At the r2SCAN+rVV10 level, MgIn2GeN4 (space group Pmn21) shows a magnetization M of 0.00 μ_B/atom.
At the r²SCAN level, In3AgSr2(0001) surface (space group No. 156) shows a surface energy per unit area of 0.60 J/m².
At the HSE level, SnTi3O8 (space group No. 10) shows an average volume per atom of 10.7 Å³/atom.
According to HSE, TaCu3Te2S2 (space group No. 35) has a calculated band-gap energy of 2.02 eV.
According to revTPSS, Heusler InTiNi2 has an average volume per atom of 13.7 Å³/atom.
At the r2SCAN+U, with HSE06's ε∞ level, Ni2FeSbO6 (space group R3) shows a highest zone-centre vibrational frequency including the LO shift of 713 1/cm.
At the r²SCAN level, Os2Ge3 (space group No. 116) shows a ρ of 12.82 g/cm^3, a decomposition energy (negative if stable) of 11 meV per atom and an energy of cohesion of 5.62 eV per atom. When Os2Ge3 (orthorhombic Ru2Ge3 type, Pbcn) is measured, the density is 12.82 g/cm³ (X-ray density).
At the Boltzmann equation in r2SCAN+rVV10, with Te's mass set to 32.1 level, CuInTeS (space group I212121) (temperature: 300, mass of: Te, mass: 32.1) shows a relative coherence contribution to the lattice thermal conductivity at 300 K (BTE, r2SCAN, one element's mass changed) of 1.72 %, a four-phonon scattering fraction for heat-carrying modes at 300 K from the Boltzmann transport equation with r2SCAN and an altered atomic mass for one element of 20.6 %, a mean free path above which phonons carry half of the heat at 300 K (Boltzmann transport equation, r²SCAN, altered mass for one element) of 130.4 nm, a r2SCAN phonon thermal conductivity in the a direction at 300 K from Boltzmann transport theory with one element's mass artificially altered of 6.81 W/m-K, a b-axis lattice thermal conductivity at 300 K (BTE, r2SCAN) with the atomic mass of one element changed of 6.74 W/m-K and a phonon thermal conductivity in the c direction at 300 K from the BTE with r2SCAN force constants and one element assigned a different mass of 6.03 W/m-K.
At the r²SCAN level, Cu4YSi2(131) surface (space group No. 65) shows an electron work function of 4.49 eV.
At the r²SCAN level, VBaTlO4 (space group No. 62) shows a magnetization M of 0.00 μ_B/atom.
According to r²SCAN, ZnSiAsP (space group Cc) has a formation energy per atom of -0.34 eV per atom.
At the phonons at Γ and the response to a field (r2SCAN) level, BiLi5S4 (space group No. 10) (temperature: 900, bands: hse06, carriers: electrons, doping: 19) shows an ε_static as supplied to AMSET of 33.6 and an effective polar-optical-phonon (POP) energy of 35 meV.
At the DD-RSH-CAM with spin-orbit coupling level, ZrCuNaS3 (space group No. 63) shows a calculated Eg^dir − Eg (DD-RSH-CAM) of 0.03 eV.
According to r²SCAN, Ga2Co3Ge(151) surface (space group No. 65) has an electron work function of 4.54 eV.
At the Boltzmann equation in r2SCAN level, orthorhombic ZnGeN2 shows a wave-like tunneling fraction of the lattice thermal conductivity at 300 K from the Boltzmann transport equation with r2SCAN of 0.32 %, a lattice thermal conductivity anisotropy ratio κ_max/κ_min at 300 K (BTE, r2SCAN) of 1.07, a lattice thermal conductivity along the least conductive direction at 300 K (BTE, r2SCAN) of 61.88 W/m-K, an average relative linewidth ⟨Γ/ω⟩ at 300 K from the r2SCAN phonon Boltzmann equation of 0.73 % and a Tr(κL)/3 (r2SCAN, T = 300 K) of 64.0 W/m-K.
According to r²SCAN, Ti3N2 (space group No. 12) has a calculated band-gap energy of 0.00 eV.